Formula & Symmetry & Case & Method & Remark & Result \\
\hline
TiO$_{2}$ & P4$_{2}$/mnm, tetragonal & rutile structure, uniaxial tensile stress along [100] & r2SCAN & past the first instability in r2SCAN & ρv² of the slowest elastic wave at 2.5% elongation 51.9 GPa; ρv² of the slowest elastic wave at 5% elongation 57.5 GPa; ρv² of the slowest elastic wave at 10% elongation 61.8 GPa; ρv² of the slowest elastic wave at 15% elongation 57.7 GPa; ρv² of the slowest elastic wave at 25% elongation 23.3 GPa \\
ZrS$_{2}$/Al$_{2}$Se$_{3}$ heterobilayer with polar α-In$_{2}$Se$_{3}$-type Al$_{2}$Se$_{3}$ & - & 1×1/1×1 stack, matching strain applied to the polar layer, its 6-fold side facing ZrS$_{2}$ and its polarization P pointing away & rev-vdW-DF2 & not checked against measurements & valence band maximum of ZrS$_{2}$ relative to that of the polar layer -0.172 eV; ZrS$_{2}$ VBM vs. vacuum below the polar layer -4.742 eV; CBO (ZrS$_{2}$ CBM minus polar-layer CBM) -0.551 eV; ZrS$_{2}$ conduction band edge position versus the vacuum level outside the polar layer's bottom surface -3.633 eV \\
Al(N(CH$_{3}$)$_{2}$)2(Me-amd)/Al$_{3}$Sc(111) (Al/Sc-terminated) & - & Me-amd: N,N'-dimethylacetamidinate & detailed balance with unit sticking on optB88-vdW//rev-vdW-DF2 & the same calculation in rev-vdW-DF2 missed its lab check on binding energies & log10(k$_{des}$/s⁻¹) at 200 °C 1.1 \\
bare GaN(10$\bar{1}$0) & - & reaction Al(CH3)3(g) → Al(CH3)2* + CH3* (dissociative adsorption; Al(CH3)2 goes to the N atom and CH3 to the Ga atom) at two top atoms that face each other across a trough (bare Ga and bare N), surface cell area 1.32 nm² & r²SCAN+rVV10 & - & ZPE contribution to the surface reaction barrier E$_{a}$, referenced to the adsorbed reactant 0.02 eV; zero-point vibrational contribution to the energy of the activated complex, relative to the separated reactants 0.01 eV; zero-point energy correction to the adsorption energy before reaction -0.01 eV; zero-point energy correction to the reaction energy from the separated reactants to the product 0.03 eV \\
the gas-phase protolysis Al(CH3)3 + HBr → Al(CH3)2Br + CH4 & - & - & ωB97X-D3(BJ) & - & Δ‡S at 298 K and 1 bar (singlet PES, referenced to separated reactants) -141.4 J/(mol K); ZPE contribution to ΔH‡ relative to the separated reactants on the singlet surface 3.4 kJ mol⁻¹ \\
clean (110) surface of molybdenum & - & band of the symmetric Mo-N stretch of NH2 bonded to two Mo (2 modes per cell) at the reacting site after the step N2H4 → NH2* + NH2* (N2H4 dissociates at its N-N bond), 1.1 nm² supercell & r²SCAN+rVV10 & the product may have lower forms & average interatomic distance in the bonds that stretch 2.176 Å; k$_{∥}$ (Cartesian, interatomic, along the bond) 7.1 eV/Å² \\
trimethylsilylated α-cristobalite SiO$_{2}$(101) (2.4 OSiMe3/nm², 2.4 OH/nm²) & - & F atom (bonded to Si; one of 2 alike) of intact adsorbed SiF2, areal coverage of 0.61 per square nanometer & HSE06 ΔSCF on r²SCAN+rVV10 geometries & its lab check passed, but had no case like this; one of several forms of this termination; at best metastable, as a reacted form is lower & F 1s core-level binding energy (CLBE, from the surface's pre-adsorption vacuum level, aligned to one measured peak) 690.57 eV \\
antiparallel bilayer of MgBr$_{2}$ on ZrSe$_{2}$ halfway between AbC AcB and AbC BaC stacking & - & anion positions in capital letters, lowest plane first, strained to remove the lattice mismatch & r²SCAN+rVV10 & not checked against measurements & stacking energy with respect to AbC AcB 15.73 meV per unit cell; vdW gap d$_{vdW}$ (atomic plane to atomic plane) 3.350 Å; potential step (top vacuum minus bottom vacuum) 103.5 mV \\
cubic rocksalt (B1) AlN with magnesium and tungsten substituting 37.5% and 12.5% of the cations, respectively & - & cell and ions relaxed to zero stress, single Al$_{24}$Mg$_{18}$W$_{6}$N$_{48}$ SQS cell & HSE06 on r²SCAN+rVV10 geometries & the same calculation in r2SCAN+rVV10 missed its lab check & relative energy (wurtzite phase = 0) -20.2 meV per formula unit \\
the intermediate in the aqueous cleavage of the Cd-S bond of Cd(OH)(H2O)2-SH (a cluster model of CdS) by HBr & - & 3 further explicit waters, etchant at 1 mol/L, its parts already together, a path on which the metal first binds the new group; at this point: with the bond whole and a new group other than water on the metal & B3LYP-D4/C-PCM & - & length of the Cd–S bond to the leaving group 2.475 Å; length of the new Cd-Br bond 2.606 Å; entering group–reaction centre–leaving group bond angle 139 deg \\
Sr-site-substituted SrTiO$_{3}$ in the perovskite structure (4 Ca per 8 f.u.) & - & one quasirandom P1 structure, (111) film strained to match the SrRuO$_{3}$ lattice in plane & HSE06 on r²SCAN+rVV10 geometries & not checked against measurements & calculated band gap 3.59 eV \\
AlN & - & Sr$_{\mathrm{Al}}$, charge +2, spin 3/2, about Cs symmetry, nucleus: N with 3 Al at 1.90 to 1.94 Å and 1 Sr at 2.30 Å, with the most spin, mean of 3 alike & r²SCAN on HSE06 geometries & the ground state is unsure; in a test radical the isotropic part was over 25% off the all-electron value & a$_{iso}$(¹⁴N) 14.4 MHz; ¹⁴N dipolar HFCC A$_{dip}$ (A∥ = A$_{iso}$ + 2A_dip) 11.3 MHz \\
SiF3-NHSi(OH)3 + H3PO4 reaction in water (Si–N bond breaking, silicon nitride cluster model) & - & 3 further explicit waters, etchant at 1 mol/L, associative path & ωB97M-V/SMD//B3LYP-D4 & this method missed its lab check; another path, with a much lower barrier, may be taken instead; ωB97M-V's Si-N barriers are far below those from measured etch rates & effective activation Gibbs energy at 25 °C (maximum rise above the lowest preceding minimum, reactants included) 34.3 kJ mol⁻¹; log10(k$_{Eyring}$/s⁻¹) per bond at 25 °C with 1 mol/L etchant 6.8 \\
gallium zinc oxide (amorphous, 1 Ga per 1 Zn) & - & H atom (of a hydroxyl; nearest O at 0.967 and 2.62 Å; its O has Ga at 2.05 Å (which has 3 O), Zn at 2.08 Å (4 O), Ga at 2.15 Å (5 O)) at interstitial H (charge -1; as a hydroxyl; nearest metals Ga at 2.5 Å, Ga at 2.6 Å, Zn at 2.6 Å, Zn at 2.9 Å and Zn at 3.4 Å) & LAK on r²SCAN geometries & such values missed their lab check, which had only other elements; a learned potential made the glass; metals trap two of the electrons; includes a lasting rearrangement of the glass & nuclear quadrupole coupling constant C_Q of ²H 0.297 MHz; electric-field-gradient (EFG) asymmetry η 0.04 \\
theta-Al$_{2}$O$_{3}$ & C2/m, monoclinic & Si$_{\mathrm{Al}}$–Ga$_{\mathrm{Al}}$ complex, charge state 0, total spin 1/2, Al sites with CN = 4 (avg. Al–O 1.77 Å) and CN = 4 (avg. 1.77 Å), point group ≈ C1 & HSE06 & this charge is never the stable one & spin population summed over all Al atoms 0.05 electrons; spin population summed over all Ga atoms 0.24 electrons; spin population summed over all O atoms 0.45 electrons; spin population summed over all Si atoms 0.26 electrons \\
baddeleyite-type HfO$_{2}$ & - & W$_{\mathrm{Hf}}$–Sr$_{\mathrm{Hf}}$ complex, charge +1, spin 1/2, about C1 symmetry, nucleus: Hf with 7 O at 2.02 to 2.24 Å, 3.08 Å from the atom with the most spin & DD-PBE0 on HSE06 geometries & this charge is never the stable one & Voronoi atomic spin population ρ -0.004 electrons \\
gas-phase TS for protolytic formation of Pt(OH)$_{2}$(CO)$_{2}$ from Pt(CH$_{3}$)(OH)(CO)$_{2}$ and H$_{2}$O with release of CH$_{4}$ & - & on the S = 0 spin surface & ωB97X-D3(BJ) & - & length of the Pt-C bond being cleaved 2.44 Å; Mayer bond order for the Pt-C bond being cleaved 0.39; length of the H-O bond being cleaved 1.26 Å; Mayer bond order for the H-O bond being cleaved 0.44; forming Pt–O bond length 2.23 Å; Mayer bond order between the bond-forming Pt and O atoms 0.36 \\
zinc-blende SiC & - & Co$_{\mathrm{Si}}$, spin magnetic moments of 0 and 1 μB in charge states +1 and 0, respectively & HISS & such barriers missed their lab check, and real ones can be far lower & activation barrier for capture of an electron at charge +1, Marcus model 1.69 eV; classical activation energy for hole capture at charge 0, from the CC diagram 0.44 eV; non-radiative hole-capture barrier by Marcus theory, starting from charge state 0 0.36 eV \\
Si(100)-(2×1), with one H on each dimer atom & - & reaction Si-H* + SbCl3 → Si-SbCl2* + HCl (ligand exchange on a hydrogen-ended surface), 1.18 nm² cell & ωB97M-V//r²SCAN+rVV10 & not checked against measurements & adsorption energy before reaction (negative if bound) -0.50 eV; energy of reaction between isolated reactants and isolated products -0.05 eV; reaction energy ΔE, separated reactants → adsorbed products (before desorption) -0.09 eV; energy of desorption of the gaseous product 0.03 eV \\
hexagonal La$_{2}$O$_{3}$ & P$\bar{3}$m1, trigonal & Au$_{\mathrm{La}}$ & DD-RSH-CAM & spin-orbit coupling matters here, and is left out; less sure for a partly filled d or f shell; r2SCAN misplaces the host's 4f levels; the host's gap may be too wide & (2-/0) level relative to the valence band maximum 2.82 eV; (2-/0) level's depth below the conduction band minimum 3.41 eV; (4-/2-) level relative to the valence band maximum 4.60 eV; (4-/2-) level's depth below the conduction band minimum 1.63 eV \\
ordered Ga$_{0.75}$Al$_{0.25}$P & P$\bar{4}$3m, cubic & Ce$_{\mathrm{Al}}$, chemically ordered alloy, elemental reservoirs (Δμ$_{i}$ = 0 for all species) & rev-vdW-DF2 with HSE06 band edges & not checked against measurements & defect formation enthalpy with the Fermi energy at midgap 1.75 eV; favored charge state for the Fermi level at the gap center 0.00 e \\
amorphous oxide with a metal composition of In:Ga:Zn = 2:1:3 & - & O atom (neighbours Zn at 1.95 Å (which has 4 O), Zn at 1.96 Å (4 O), Ga at 1.98 Å (5 O), Zn at 2.09 Å (5 O)), pristine, quenched model 7, 1 eV broadening, energies calibrated against the measured ZnO peak & r²SCAN with half a core hole & such values missed their lab check; a learned potential made the glass & E$_{peak}$ (O K-edge XAS, peak 5 of 6) 541.5 eV; E$_{peak}$ (O K-edge XAS, peak 6 of 6) 543.3 eV \\
zinc-blende ZnS(110), with one H2S for each top Zn, a third of them split into SH and H & - & S atom (in C2H6S; bonded to H and C, and to Zn of the surface; donating an H bond to S) of reacted EtSH (bonded to the surface, from which H2S came loose), coverage 0.82 per nm² & r²SCAN+rVV10 & the surface is metastable, as it has a lower form; other products may be lower & bond distance R(S–H) 1.37 Å; bond distance R(S–C) 1.83 Å; adsorbate–substrate bond distance d(S–Zn) 2.44 Å; d(H···S) of the donated H-bond 2.39 Å; height relative to the topmost heavy atom of the surface before adsorption 0.0 Å \\
clean (100) facet of the cubic polymorph of TaN (distorted structure) & - & Cl atom (bonded to Si) of intact adsorbed Si2Cl6, areal coverage of 0.65 per square nanometer & PBEsol ΔSCF on r²SCAN+rVV10 geometries & not checked against measurements; the thin slab distorts; the surface is metastable, as it has a lower form; partly dissociated, with a bond stretched by over 18%; the slab is probably too thin, so it may be 0.4 eV off; a charge-transfer final state, so the main line may lie higher & BE(Cl 2p3/2) + Φ(adsorbate-free surface) − BE(Cl 2p3/2, Cl bonded to Si in Si$_{2}$Cl$_{6}$ gas) -3.20 eV \\
(2×2)-O/Ru(0001), 0.25 ML in hcp hollow sites & - & band of the umbrella of CH3 bonded to Si (3 modes per cell) at the reacting site after the step SiMe3(NMe2) → SiMe3* + NMe2*, 1.0 nm² supercell & rev-vdW-DF2 & such values missed their lab check in r2SCAN+rVV10; the product may have lower forms & intensity-weighted centroid of the harmonic frequencies 1237 cm^-1 \\
H-terminated diamond(100)-(2×1) with one H per dimer atom & - & etch step H2O2(g) → H2O (near the surface, with no covalent bond to it) + O (on a further C and a further H), with the surface's C-H parted (the first reaction of H2O2 near the C-C back bond of (*C)2(*CH)CH), surface unit cell of 1.01 nm² & r²SCAN+rVV10 & not checked against measurements & adsorption energy before reaction (negative if bound) -0.23 eV; energy of reaction, separated reactants to product -3.16 eV \\
Al(111) with its surface lattice biaxially compressed by 1.5% & - & - & r²SCAN+rVV10 & - & work function φ 4.22 eV \\
amorphous indium titanium oxide (In:Ti = 5:1 in atomic ratio) with interstitial hydrogen & - & - & HISS & a learned potential made the glass; the activation energy is too high, to judge by measurements on In-Ga-Zn oxides & σ(E$_{m}$) for long-range migration from the deepest site, over samples, q = +1 0.19 eV \\
isolated Cl atom on unsupported monolayer WS$_{2}$ (1H phase) with one upper-surface S vacancy & - & - & r²SCAN+rVV10 & r2SCAN+rVV10 missed the one such barrier measured; bonds of the sheet break open; the atom probably desorbs more easily than it passes & barrier to pass through the sheet from where it lands, from above 7.91 eV; barrier for passage through the layer for an atom arriving from below, measured from where it lands 5.93 eV \\
Ni_3 supported on non-terminated Ge(100) with a p(2×2) buckled-dimer structure & - & lowest-energy motif found, surface reactions not excluded & r²SCAN+rVV10 & this method missed its lab check; an atom lies within the surface; it reacts with the surface, and a lower structure may well be missing & energy gain per atom on clustering of isolated adatoms (positive if clustering is favorable) -0.39 eV; formation energy per atom with respect to bulk metal 0.44 eV \\
H-terminated Si$_{0.5}$Ge$_{0.5}$(100)-(2×1) with one H per dimer atom & - & etch step H2O2(g) → H2O (near the surface, with no covalent bond to it) + O (on a further Ge and its neighbour Si), with the surface's Ge-Si parted (the first reaction of H2O2 near the Si-Si back bond of (*GeH)(*Si)2SiH), near the site: one Si that starts bonded to Si at 2.35, Ge at 2.38, Ge at 2.40 and Ge at 2.41 Å, 1.22 nm² cell & RPBE//r²SCAN+rVV10 & r2SCAN+rVV10 missed its lab check on barriers; a structure isn't fully relaxed; another bond may react more easily; one random arrangement of the alloy & reaction barrier measured from the adsorbed initial state 0.67 eV; barrier height relative to the separated reactants 0.79 eV; E$_{a}$ (reverse) 2.68 eV; overall activation energy (maximum energy increase from any state to any subsequent state) 0.79 eV \\
interstitial H in amorphous Ga2O3 & - & 180-atom sample no. 4 & DD-PBE0 + transition-state theory with r²SCAN prefactors & a learned potential made the glass; the activation energy is too high, to judge by measurements & common logarithm of the defect's effective diffusion coefficient in cm² s⁻¹, 100 °C, E$_{F}$ = E$_{C}$, trapping at charge -1 included -34.0; common logarithm of the defect's effective diffusion coefficient in cm² s⁻¹, 200 °C, E$_{F}$ = E$_{C}$, trapping at charge -1 included -27.0; common logarithm of the defect's effective diffusion coefficient in cm² s⁻¹, 300 °C, E$_{F}$ = E$_{C}$, trapping at charge -1 included -22.5 \\